Formula; Symmetry; System; Method; Result
Pt2MoZr3Si3; #38; -; PET-OMat-S (machine-learned potential); atomic volume 17 Å³/atom
AlGa2Tl2Sb5; #160; -; r2SCAN; atomic volume 32 Å³/atom
ZnPd3O6; #65; -; r2SCAN; ΔE_f -0.8 eV/atom
Al5CoY; #123; +3% uniaxial strain along [100], other dimensions held; HSE06; calculated bandgap 0.0 eV